Simulation summary

According to PBEsol on r²SCAN geometries, vacancy-mediated Co diffusion in MoN (molybdenum mononitride) (Pnma, orthorhombic) (substituting for Mo, with an Mo vacancy partner, cell setting b < c < a) (remark: the same calculation in r2SCAN missed its lab check; the perfect host can distort, which makes this less sure) has an extrinsic diffusion activation energy (fixed vacancy concentration) of 2.35 eV. According to r²SCAN, migration of the P interstitial in NiSi (nickel monosilicide) (Pnma, orthorhombic) (at rest P takes a site of Ni and pushes that atom out, at the highest saddle for diffusion within the (001) plane, P next to 4 Ni and 2 Si, host Ni displaced off the lattice sites) has a shortest phosphorus-nickel distance of 2.01 Å, a shortest phosphorus-silicon distance of 2.16 Å and a distance from P to the nearest ideal Ni lattice site (vacant) of 0.94 Å. According to rev-vdW-DF2, the elementary step acac* + CH₃OH* -> Hacac* + CH₃O* on the Co(0001) surface (Hacac: acetylacetone (enol), acac: acetylacetonate) has a breaking O-H bond distance at the TS of 1.37 Å, a transition-state O–H distance for the bond being formed of 1.09 Å, a magnitude of the imaginary vibrational wavenumber at the saddle point, slab kept rigid of 105 cm-1, a total net Bader charge of the adsorbed species in the TS geometry of -1.25 e and a ZPVE correction to the forward barrier height of -0.07 eV. According to rev-vdW-DF2, the band of the Si-H stretch of SiH bonded to three Si (3 modes per cell) at the reacting site before the step SiH2Cl* → SiH* + HCl(g) (at two bonded surface atoms (Si-SiH2Cl and Si-H)) on otherwise H-covered Si(110) (1.3 nm² cell) (remark: not checked against measurements) has an IR intensity per cell with the field normal to the surface of 21 km/mol.